First-principles data

Calculations on orthorhombic TiTaSi (No. 69) (substrate: TiN(111)) with r2SCAN yield an in-plane strain for the best simple epitaxial match to (111)-oriented TiN of 3.8 % and a smallest commensurate supercell area on TiN(111) with strain ≤ 2% of 116 Å².